At the r2SCAN meta-GGA level, an O atom (bonded to 1 In and 3 Zn; 3.85 Å from the defect) at interstitial H (charge -1; as H on metal; nearest metals Zn at 1.6 Å, Zn at 1.9 Å, In at 2.2 Å, Zn at 3.0 Å and In at 3.4 Å) in amorphous In-Zn oxide (In:Zn = 1:2) (remark: such values missed their lab check; a learned potential made the glass; usually not the lowest form at this charge) shows a ¹⁷O quadrupolar coupling constant C_Q of 1.53 MHz and a quadrupolar asymmetry of 0.40.
At the HSE06 on r2SCAN geometries level, an O atom (neighbours Ga at 1.86 Å (which has 3 O), Ga at 1.86 Å (5 O), In at 2.17 Å (5 O); 2.96 Å from the defect) at an O vacancy with one H 2.5 Å away (charge 0; as H on metal; the missing O was bonded to 1 In and 3 Ga; the metals nearest to the vacant site are Ga at 1.8 Å, Ga at 2.0 Å, Ga at 2.3 Å, In at 2.6 Å and Ga at 3.2 Å) in amorphous In-Ga oxide (In:Ga = 1:2) (remark: not checked against measurements; a learned potential made the glass; this form is never the stable one in HSE06) shows a Fermi contact coupling A_iso of ¹⁷O of -40.6 MHz, a ¹⁷O hyperfine principal value (smallest in magnitude) of -33.6 MHz, an intermediate-magnitude ¹⁷O A-tensor principal component of -33.8 MHz and a largest-magnitude principal component of the oxygen-17 hyperfine interaction of -54.5 MHz.
According to rev-vdW-DF2, the reaction Pt(CH2CHCH2)* + O* → Pt(CH2CHCH)* + OH* on Pt(111) has a length of the breaking C-H bond in the transition state of 1.38 angstrom, a H–O distance in the transition state, forming bond of 1.25 angstrom, an imaginary frequency of the transition state (magnitude, rigid slab) of 1471 cm^-1, a net Bader charge of the adsorbate at the transition state of -0.42 e and a ZPVE correction to the forward barrier height of -0.16 eV.
According to TASK on r2SCAN+rVV10 geometries, the short-circuited TaN(111)/Pca2_1-Hf₀.₅Zr₀.₅O₂(001)/TaN(111) heterostructure with each electrode terminated by its Ta plane (8 cation planes thick, ordered alloy, rock-salt TaN strained to fit the film, abrupt single-domain model, polarization counted from cubic fluorite, with 1/2 O added and 1/2 H added for each outermost cation at its top interface) (remark: not checked against measurements; an electrode reconstructed; such voltages were far off in lab checks, mostly with the wrong sign) has a top-minus-bottom electron barrier asymmetry at D = 0, expressed as a voltage of -0.55 V.
At the r2SCAN+rVV10 with HSE06 band edges + a hydrogenic model with r2SCAN's band mass level, zirconium on the lead site (Zr_Pb) in rock-salt PbS (remark: spin-orbit coupling matters here, and is left out; less sure for a partly filled d or f shell; this method missed its lab check) shows a (2+/+) level relative to the valence band maximum of 0.80 eV, a (2+/+) level's depth below the conduction band minimum of 0.00 eV, a (+/0) level relative to the valence band maximum of 0.80 eV and a (+/0) level's depth below the conduction band minimum of 0.00 eV.
At the rev-vdW-DF2 level, Cp2Mg on the clean Ir(111) surface (coverage 0.98 per nm², reacted: split into MgC5H5 (on Ir) and C5H5 (on Ir), 5 Mg-C bonds opened) (remark: the same calculation in r2SCAN+rVV10 missed its lab check; other products may be lower) shows a reactive adsorption energy E_ads vs. gas-phase adsorbate (more negative = stronger binding) of -3.45 eV.
At the r2SCAN meta-GGA level, an In atom (bonded to 5 O; 3.58 Å from the defect) at an O vacancy holding one H (charge +1; as H on metal; the missing O was bonded to 2 In and 1 Ga; nearest metals Ga at 1.7 Å, In at 2.2 Å, In at 2.3 Å, In at 3.6 Å and In at 3.7 Å) in amorphous oxide of In and Ga in the atomic ratio 1:1 (remark: such values missed their lab check, which had only other elements; a learned potential made the glass) shows a C_Q(¹¹⁵In) of 144 MHz and a quadrupolar asymmetry of 0.85.
At the r2SCAN on r2SCAN+rVV10 geometries level, the reaction Si-O + H2 → Si-H + H-O of one molecule with one Si-O bond in borosilicate glass with a 4:15 molar ratio of boron to silicon (model composition Si₃₀B₈O₇₂) (scission of a representative 1.63 Å bond, with 4 O around the attacked silicon and 2 Si subtending 126° at the leaving oxygen) (remark: the same calculation in r2SCAN+rVV10 missed its lab check on reaction energies; the glass is a bond-switching model) shows a product-state energy with the free molecule plus empty glass as the zero of energy (negative = more stable) of 1.60 eV.
According to ωB97M-V/SMD//B3LYP-D4, the aqueous cleavage of the Si-O bond of SiF3-OGa(OH)2(H2O) (a cluster model of a silicate of Ga) by water (3 further explicit waters, in pure water, associative path) (remark: this method missed its lab check; the metal has fewer neighbors than in many solids, so may react far more easily than its film; the metal may hold too few waters; forms with a further bridge, which can be much lower, were left out) has a gas-phase ΔEel part of the activation Gibbs energy at 25 °C of 52.5 kJ mol⁻¹, a continuum solvation term of the activation Gibbs energy ΔG‡ at 25 °C of -14.5 kJ mol⁻¹, a zero-point energy contribution to the Gibbs free energy of activation at 25 °C of -2.9 kJ mol⁻¹, a ΔH_therm contribution to ΔG‡(25 °C) of -2.2 kJ mol⁻¹ and a ΔG‡ − ΔH‡ at 25 °C (entropic term, −TΔS‡) of 5.2 kJ mol⁻¹.
According to r2SCAN+rVV10, the reaction S-S + H2O → S-OH + H-S of one molecule with one S-S bond in vitreous GeS₂ (at one 2.02 Å bond picked as typical, with the attacked S bonded to 1 S and 1 Ge, and the leaving S to 1 S and 1 Ge at an angle of 105° to the bond, with the molecule beside it, before it reacts) (remark: a learned potential made the glass) has a Bader effective charge of the S being attacked of -0.29 e, a Bader charge q(S) of the leaving atom of -0.30 e, a Bader charge on the O atom of the molecule of -1.24 e and a Bader charge on the transferred H atom of 0.61 e.
At the scalar-relativistic PBE0 level, the rhenium–iridium neutral-atom pair in isolation (lowest-lying state found, classical elastic scattering, repulsive part of the interaction, vs. relative kinetic energy) (remark: not checked against measurements) shows a momentum-transfer cross section at 100 eV of 5.16 Å², a momentum-transfer cross section at 300 eV of 3.57 Å², a momentum-transfer cross section at 1000 eV of 2.19 Å² and a momentum-transfer cross section at 3000 eV of 1.30 Å².
At the optB88-vdW//rev-vdW-DF2 level, the reaction Al(iPr-amd)* → Al* + iPr-amd* on Al/Cu-terminated θ-CuAl2(101) (iPr-amd: N,N'-diisopropylacetamidinate) (remark: this method puts whole depositions too far uphill) shows a reaction energy at infinite separation of the adsorbed species of 0.17 eV.
According to HSE06 hybrid DFT, an O vacancy with one H 2.3 Å away (charge 0; as H on metal; the missing O was bonded to 2 In and 1 Ga; the metals nearest to the vacant site are Ga at 1.6 Å, In at 1.9 Å, In at 3.3 Å, In at 3.4 Å and Ga at 3.6 Å) in amorphous multicomponent oxide with In, Ga and Zn cations in a mole ratio of 2:3:1 (remark: not checked against measurements; a learned potential made the glass) has an energy above the average of the two neighbouring charge states (positive values indicate a form that is never stable) of 1.17 eV.
According to r2SCAN with HSE06 band edges, bromine on the oxygen site (Br_O) in ordered Hf₀.₅Zr₀.₅O₂ (No. 4) (ordered alloy, 2a site coordinated by 2 Zr, 1 Hf and 1 O at an average distance of 2.21 Å, under the growth conditions most favorable for this defect, Δμ_Br = -1.94 eV and Δμ_O = -5.3 eV relative to the elemental phases) (remark: not converged with the cell's size; not checked against measurements) has a formation energy at the VBM for charge state +1 of -0.26 eV and a formation energy with the Fermi level at midgap of 2.60 eV.
At the DD-PBE0 on HSE06 geometries level, beryllium on the hafnium site (Be_Hf) in monoclinic HfO₂ (charge -1, spin 1/2, about C1 symmetry, nucleus: Hf with 7 O at 2.02 to 2.34 Å, 2.11 Å from the atom with the most spin) (remark: this charge is never the stable one; the isotropic part lacks core polarization) shows a ¹⁷⁷Hf isotropic hyperfine parameter a_iso of -32.4 MHz and an axial part (A∥ − A_iso)/2 of the ¹⁷⁷Hf hyperfine tensor of 1.13 MHz.
According to r2SCAN meta-GGA, Sb_Ta substitutional defect in amorphous TaC (site average) (remark: not checked against measurements; a learned potential made the glass) has a substitution energy relative to bulk Sb and bulk Ta of 4.34 eV.
At the r2SCAN meta-GGA level, a freestanding 0.67-nm-thick (101)-oriented thin film of Os₂Al₃ (No. 139) (11 atomic planes, both surfaces truncated at the Al plane 0.59 Å above the next Al plane, current in the [010] direction at 300 K) (remark: not checked against measurements) shows a width-normalized ballistic conductance at ΔEF = -0.2 eV of 5.12 G₀/nm, a width-normalized ballistic conductance at ΔEF = -0.1 eV of 6.25 G₀/nm, a width-normalized ballistic conductance at ΔEF = +0.1 eV of 4.22 G₀/nm and a width-normalized ballistic conductance at ΔEF = +0.2 eV of 4.10 G₀/nm.
At the GGA-PBEsol level, a free-standing [0001] NW (diameter 1.34 nm) of Co (No. 194) (54 atoms per period) shows a fraction of bulk bonds broken in the ideal cut (bond cutoff 2.92 Å) of 17 % and a share of atoms with fewer nearest neighbours than in the bulk (ideal cut) of 56 %.
At the DD-PBE0 level, F_O in amorphous In-Zn oxide (In:Zn = 1:3) (at the oxygen position bound to zinc at 1.98, 2.03 and 2.04 Å and to indium at 2.06 Å before defect formation) (remark: a learned potential made the glass; not checked against measurements; one site in one model) shows a Fermi level, counted upwards from the conduction band minimum, at which the ion takes two electrons and parts into a neutral O vacancy and a distant ion (charge +1) of 0.58 eV.
According to r2SCAN meta-GGA, an O atom (bonded to 3 In; 3.61 Å from the defect) at an O vacancy holding one H (charge -1; as H on metal; the missing O was bonded to 3 In and 1 Zn; nearest metals In at 2.0 Å, Zn at 2.2 Å, In at 2.3 Å, In at 2.3 Å and Ga at 3.0 Å) in amorphous multicomponent oxide with In, Ga and Zn cations in a mole ratio of 3:1:1 (remark: not checked against measurements; a learned potential made the glass; it may ionize in a larger cell; metals trap two of the electrons, and in HSE06 such forms are almost never as stable as charge +1; includes a lasting rearrangement of the glass; without the cell's charged background, about 0.2 eV higher per unit of positive charge; with the core hole its sign may differ) has an initial-state O 1s core-level binding energy shift relative to the O average in the defect-free film of -0.04 eV and an initial-state chemical shift of the O 1s XPS binding energy from the same atom's defect-free value of 0.18 eV.
At the DD-PBE0 on HSE06 geometries level, a nitrogen–nitrogen defect pair (N_O–N_O) in Si₂N₂O (No. 36) (Q = -1, S = 1/2, point group ~Cs) (remark: this charge is never the stable one) shows a total nitrogen spin population of 0.98 electrons, a total oxygen spin population of 0.01 electrons and a total silicon spin population of 0.01 electrons.
According to PBEsol on rescaled r2SCAN geometries, Cl trapped at a vacancy of V in VN (P-6m2) (Cl next to 6 N and 3 V) (remark: not checked against measurements; the lowest interstitial has a host atom off its site, which may take a high barrier to reach; in the undisturbed crystal it would dissolve less, bind to vacancies much more strongly and perhaps move faster; the small cell strains the interstitial, raising its energy) has a ZPE-uncorrected E_bind(Cl_i–vacancy) with attraction taken as positive of 4.02 eV and a zero-point-corrected vacancy binding energy E_bind of interstitial Cl (ZPE from r2SCAN, positive when binding is favorable) of 4.06 eV.
According to r2SCAN+rVV10, the reaction B(C2H5)3(g) + NH2* → NH(B(C2H5)2)* + C2H6(g) (exchange with a surface group; the two bonds swap partners) at a surface Ga atom on otherwise clean GaN(101̄0) surface (H adsorbed on a neighbouring N atom, 1.32 nm² slab cell) has a zero-point vibrational energy correction to Ea, relative to an intermediate of -0.14 eV, a ΔZPE of the transition state relative to the separated reactants of -0.05 eV, a ZPE shift of the initial-state adsorption energy (before reaction) of 0.09 eV and a zero-point correction to ΔE_rxn, from the separated reactants to the separated products of 0.02 eV.
According to r2SCAN meta-GGA, a magnesium interstitial (Mgᵢ) in MoN (No. 62) (remark: not checked against measurements; the perfect host can distort, which makes this less sure) has a dissolution energy of Mg, referenced to bulk Mg of 7.21 eV.
At the GGA-PBEsol level, polar Pca2₁ HfO₂ containing Sc on 6.25% of cation sites together with compensating O-site vacancies on 1.56% of O sites ((111) film, biaxial strain ε = +1%, one Hf₃₀Sc₂O₆₃ quasirandom cell, lowest-lying unconstrained +P to −P path found, 32 f.u.) (remark: not checked against measurements) shows a ferroelectric switching barrier of 33.9 meV per formula unit.
At the transition-state theory on RPBE//r2SCAN+rVV10 level, the etch step CHF3(g) → CHF2 (on 2 Zr) + F (on 1 Zr) (CHF3 breaking its C-F bond) on clean (100) surface of ZrN (periodic surface cell, 1.36 nm² in area) (remark: not checked against measurements; its electronic state is in doubt) shows a log10 of the reaction rate per free site (s⁻¹) from the gas at 1 Torr and 25 °C of -11.1, a log10 of the reaction rate per free site (s⁻¹) from the gas at 1 Torr and 250 °C of -5.2 and a log10 of the reaction rate per free site (s⁻¹) from the gas at 1 Torr and 600 °C of -1.8.
At the HISS level, Sc on Y's site in cubic Y2O3 (Ia-3) (on the Y site with 6 O neighbours at a mean 2.28 Å, net spin 0 μB at charge 0 and 1 μB at charge -1) (remark: such values missed their lab check) shows a Franck–Condon energy EFC in final charge state 0, from the ground-state geometry of initial charge state -1 of 1.43 eV, a Huang–Rhys factor in charge state 0, starting from the geometry of charge state -1 of 37, an effective phonon energy ħΩ in charge state 0, along the 0/-1 configuration coordinate of 35 meV and an effective phonon energy ħΩ in charge state -1, along the 0/-1 configuration coordinate of 34 meV.
According to HSE06 on r2SCAN geometries, the recoil ejection of GeCl3 from the surface of initially bare Ge(100), with buckled dimers (p(2×2)), then modified (added Cl: 9.4 per nm²) (kick along the outward normal to the group GeCl3 as a whole, which has 1 Ge-Ge bond to the surface and whose Ge lies 1.39 Å below the highest atom, 1.28 nm² cell at 0 K) (remark: the same calculation in r2SCAN missed its lab check on differences between elements' cohesive energies) has a neutral GeCl₃ removal energy at frozen geometry of 1.99 eV.
According to optB88-vdW//rev-vdW-DF2, the dissociation of adsorbed CH₃CH(CH₃)NCHCHNC(CH₃)CH₃ into adsorbed CH₃CH(CH₃)NCHCNC(CH₃)CH₃ and H on Ni(111) (remark: not checked against measurements) has a reaction energy at infinite separation of the adsorbed species of -0.17 eV.
At the DD-PBE0 on HSE06 geometries level, vanadium (V, which isn't a vacancy) on C's site in C (Fd-3m) (charge 0, spin 1/2, about D2d symmetry, nucleus: C with 4 C at 1.53 to 1.55 Å, 3.92 Å from the atom with the most spin, mean of 4 alike) shows an isotropic HFCC for ¹³C of -1.09 MHz, a ¹³C anisotropic hyperfine parameter b (A∥ = a + 2b) of 0.17 MHz and a site spin magnetisation (Voronoi-cell integration) of -0.001 electrons.
According to HSE06 hybrid DFT, an arsenic–arsenic defect pair (As_Si–As_Si) in diamond cubic Si (spin-polarized, total moment 0 μB at charge state +2 and 1 μB at charge state +1) (remark: the pair isn't bound at some charges) has a mass-weighted lattice relaxation ΔQ between the +2 and +1 charge states of 1.82 amu^½ Å and a largest atomic displacement between the +2 and +1 charge states of 0.11 angstrom.
At the PBEsol ΔSCF on r2SCAN geometries level, a phosphorus–arsenic defect pair (P_Si–As_Si) in 4H-SiC (4H polytype, charge 0, on the Si site with 4 C at 1.88 to 1.89 Å and the Si site with 4 C at 1.89 to 1.90 Å, atom: C with 1 P at 1.67 Å and 2 Si at 1.83 Å, 1.7 Å from the defect) (remark: such values missed their lab check) shows a carbon 1s core-electron binding energy minus its value at the same site in the defect-free lattice of -0.80 eV and a C 1s core-level binding energy shift relative to the average over C sites in the perfect crystal of -0.83 eV.